| Crystal | Space group | System | Functional | Remark | Result |
|---|---|---|---|---|---|
| 2H-WSe$_{2}$ | - | Ti substitutional on W, 2H polytype, at the measured lattice, charge -2, atom: W with 6 Se at 2.52 to 2.53 Å, 3.3 Å from the defect | PBEsol ΔSCF on r²SCAN geometries | such values missed their lab check, which had only other elements | W 4f core-electron binding energy shift (ΔCEBE) relative to the pristine lattice -0.85 eV |
| 2H-WS$_{2}$ | P6$_{3}$/mmc, hexagonal | H interstitial, 2H polytype, at the measured lattice, charge +1, atom: W with 1 H at 1.85 Å and 6 S at 2.39 to 2.44 Å, 1.9 Å from the defect | PBEsol ΔSCF on r²SCAN geometries | such values missed their lab check, which had only other elements | W 4f core-electron binding energy shift (ΔCEBE) relative to the pristine lattice 0.78 eV |
| monoclinic InGaZnO$_{4}$ | P2/m, monoclinic | W substitutional on In complexed with a N substitutional on O, Ga and Zn ordered in rows, charge +2, on the In site with 6 O at 2.17 to 2.23 Å and the O site with 1 Ga at 1.94 Å and 3 In at 2.21 to 2.23 Å, atom: W with 1 N at 1.80 Å and 5 O at 1.95 to 2.35 Å, part of the defect | r²SCAN ΔSCF | such values missed their lab check, which had only other elements; less sure, as charge may have moved towards the hole | W 4f core-level shift with respect to W_Ga in the +3 charge state -1.18 eV; core-hole screening contribution to the W 4f binding-energy shift with respect to substitutional W_Ga with charge +3 -0.12 eV |
| amorphous Al2O3 between W(110) electrodes with 6.2 more O per nm² | - | W atom (bonded to 13 W at 2.71 to 3.23 Å and 1 Al at 2.73 Å; bonded to the added Al; 2.2 Å into the electrode from the electrode's outer plane) at Al on W's site (in the electrode's outer plane) in a stack | LAK ΔSCF on r²SCAN geometries | atoms' shifts narrowly missed their lab check; one small model of the interface; the stack has a lower, rebuilt form; includes a wider rearrangement of the stack | W 4f core-level shift relative to the same atom in the defect-free structure -0.16 eV |
| amorphous HfO$_{2}$/monolayer WSe$_{2}$ stack | - | W atom (bonded to 5 Se at 2.49 to 2.54 Å and 1 W at 3.09 Å; 2.5 Å from the defect's centre; 3.1 Å into the monolayer WSe2 from the interface) at a Se vacancy (charge -1; spin moment 1 μB; 1.6 Å into the monolayer WSe2 from the interface) in a stack | r²SCAN ΔSCF on HSE06+D3(BJ) geometries | atoms' shifts narrowly missed their lab check; one small model of the interface; the mean of any spin-split line | W 4f core-level shift relative to the same atom in the defect-free structure -0.71 eV |